{"formula": "NiFeO2", "sg": "P4/mmm, No. 123", "xc": "GGA-PBE", "V/N [Å³/atom]": 9.8}
{"formula": "AuK5Sb2", "sg": "R-3m, No. 166", "case": "(10-10) surface plane, film thickness 6.9 Å", "xc": "GGA-PBE", "calculated band gap Eg [eV]": 0.00}
{"formula": "Pt2Se3Te", "case": "neutral Te-on-Pt antisite defect (next to 6 Se) in a sheet, 24 atoms per supercell", "xc": "GGA-PBEsol", "calculated E_LUMO − E_HOMO [eV]": 0.074}
{"formula": "GeSiCSn", "sg": "R3m, No. 160", "case": "(11-20) surface plane, film thickness 7.5 Å", "xc": "GGA-PBE", "valence band maximum below the vacuum level [eV]": 4.48}
{"formula": "AgScGe", "sg": "P-62m, No. 189", "case": "(10-10) surface plane, film thickness 9.8 Å", "xc": "GGA-PBE", "calculated band gap Eg [eV]": 0.00}
{"formula": "AlInMgO4", "sg": "R3m, No. 160", "case": "(11-20) surface plane, film thickness 4.9 Å", "xc": "GGA-PBEsol", "EA [eV]": 3.92}
{"formula": "PdPt5Si3", "sg": "C2, No. 5", "case": "(100) surface plane, film thickness 6.1 Å", "xc": "GGA-PBE", "γ_surf [J/m²]": 1.30}
{"formula": "willemite-II Si3N4", "sg": "I-43d", "case": "In substituting for Si, 1 in 12", "xc": "GGA-PBE", "a-axis lattice constant [Å]": 6.591, "average of the 4 shortest interatomic distances from the doping site [Å]": 2.083, "ΔV_atom/V_atom [%]": 4.801}
{"formula": "6H-carborundum", "case": "neutral Si-on-C antisite defect (site 1 of 3), 48 atoms per supercell", "xc": "HSE06@PBE", "calculated widest band gap in the vicinity of the Fermi level [eV]": 1.190, "calculated E_LUMO − E_HOMO [eV]": 1.190, "experiment": "undoped SiC (6H, P63mc): band gap 3.0 eV (300 K)"}
{"formula": "InSc3N4", "sg": "C2/m, No. 12", "xc": "GGA-PBE", "V/N [Å³/atom]": 11.9}
{"formula": "RuPd2NiGe2", "sg": "P-4m2", "xc": "PET-OMat-S (machine-learned potential)", "lowest optical phonon frequency at Γ (imaginary shown as negative) [cm⁻¹]": 68.74}
{"formula": "Ni3CoSi4", "sg": "Pm, No. 6", "xc": "GGA-PBE", "density of states N(E) averaged over approximately EF ± 0.4 eV [states/eV per atom]": 0.291}
{"formula": "InGa2Sb3", "sg": "P3m1", "xc": "GGA-PBEsol", "remark": "doubtful", "elastic stiffness c44 [GPa]": 23.03, "ν_VRH": 0.293, "empirical-model Hv [GPa]": 3.473, "polycrystalline longitudinal sound velocity [km/s]": 3.743, "transverse sound velocity vt of the polycrystalline aggregate [km/s]": 2.025, "Debye temperature (elastic) [K]": 215.2}
{"formula": "MgZn2Se3", "sg": "Imm2", "case": "(010) surface, 12.2 Å film", "xc": "GGA-PBE", "calculated Eg (direct) [eV]": 2.033}
{"formula": "chalcopyrite CuInSe2", "sg": "I-42d", "xc": "GGA-PBE", "a-axis lattice constant [Å]": 5.869, "unit-cell edge length c [Å]": 11.81, "experiment": "a = 5.789, c = 11.612 Å (chalcopyrite, 298 K)"}
{"formula": "Nb2CN", "sg": "Imm2, No. 44", "case": "B-for-C substitution, B doping level: 12.5%", "xc": "r²SCAN", "a-axis lattice constant [Å]": 3.011, "b lattice parameter [Å]": 5.730, "unit-cell edge length c [Å]": 5.219, "average of the 6 shortest interatomic distances from the doping site [Å]": 2.274, "ΔV_atom/V_atom [%]": 0.711}